At the rev-vdW-DF2 level, ZrSSe (S/Zr/Se, bottom to top) atop monolayer SnS2, AbC AcB stacking (sites lettered from the bottom, anions in capitals, strained to a common lattice) (remark: not checked against measurements; sensitive to the choice of valence shells) shows an interlayer spacing between the facing atomic planes of 3.011 Å.
According to rev-vdW-DF2, a bilayer of GaSe-type GaInS2 (S-In-Ga-S from the bottom) on SnS2 in AbC AccA stacking (sites lettered from the bottom, anions in capitals, strained to a common lattice) (remark: not checked against measurements) has an interlayer spacing between the facing atomic planes of 2.979 Å, an electrostatic potential step (vacuum above minus below) of 412.6 mV, an interlayer shear mode of rigid layers of 17.3 cm-1 and an interlayer breathing mode of rigid layers of 30.6 cm-1.
According to LDA, a SnSSe (S-Sn-Se from the bottom) on SnS2 bilayer with both layers on AbC sites (sites lettered from the bottom, anions in capitals, strained to a common lattice) (remark: not checked against measurements) has an interlayer spacing between the facing atomic planes of 2.689 Å, an electrostatic potential step (vacuum above minus below) of 297.3 mV, an interlayer shear mode of rigid layers of 24.4 cm-1 and an interlayer breathing mode of rigid layers of 31.9 cm-1.
At the r2SCAN+rVV10 level, a bilayer of HfSSe (S-Hf-Se from the bottom) on HfSSe (Se-Hf-S from the bottom) in AcB CbA stacking (sites lettered from the bottom, anions in capitals) (remark: not checked against measurements) shows an interlayer spacing between the facing atomic planes of 3.151 Å, an interlayer shear mode of rigid layers of 9.9 cm-1 and an interlayer breathing mode of rigid layers of 27.5 cm-1.
According to r2SCAN+rVV10, a PtSSe (S-Pt-Se from the bottom) on PtSe2 bilayer with both layers on AbC sites (sites lettered from the bottom, anions in capitals, strained to a common lattice) (remark: not checked against measurements) has an interlayer spacing between the facing atomic planes of 2.704 Å, an electrostatic potential step (vacuum above minus below) of 477.1 mV, an interlayer shear mode of rigid layers of 22.9 cm-1, an interlayer breathing mode of rigid layers of 23.3 cm-1 and an electron transfer from the lower layer to the upper of 8.51 ×10¹² cm⁻².
According to LDA, monolayer MgBr2 on monolayer HfSe2 in antiparallel AbC AcB stacking (sites lettered from the bottom, anions in capitals, strained to a common lattice) (remark: not checked against measurements) has an interlayer spacing between the facing atomic planes of 3.058 Å, an electrostatic potential step (vacuum above minus below) of 164.7 mV, an interlayer shear mode of rigid layers of 15.3 cm-1 and an interlayer breathing mode of rigid layers of 30.8 cm-1.
According to rev-vdW-DF2, a bilayer of GaSe-type Ga2SSe (S-Ga-Ga-Se from the bottom) in AbbA BccB stacking (sites lettered from the bottom, anions in capitals) (remark: not checked against measurements; sensitive to the choice of valence shells) has an interlayer spacing between the facing atomic planes of 3.163 Å.
According to optB86b-vdW, a bilayer of BiTeI (I-Bi-Te from the bottom) on BiTeI (Te-Bi-I from the bottom) in AbC AcB stacking (sites lettered from the bottom, anions in capitals) (remark: not checked against measurements; sensitive to the choice of valence shells) has an interlayer spacing between the facing atomic planes of 3.292 Å.
At the r2SCAN+rVV10 level, a bilayer of WSiGeN4 (N-Ge-N-W-N-Si-N from the bottom) on MoSi2N4 in AbBcBbA BaAcAaB stacking (sites lettered from the bottom, anions in capitals, strained to a common lattice) (remark: not checked against measurements) shows an interlayer spacing between the facing atomic planes of 2.843 Å, an electrostatic potential step (vacuum above minus below) of 618.9 mV, an interlayer shear mode of rigid layers of 22.4 cm-1, an interlayer breathing mode of rigid layers of 32.7 cm-1 and an electron transfer from the lower layer to the upper of -1.45 ×10¹² cm⁻².